Computed values

InGa2P3 [Cm], +1.5% uniaxial strain along [100] by GFN1-xTB (tight binding) → energy relative to the unstrained structure 1.516 meV per atom, uniaxial stress (tension positive) 1.386 GPa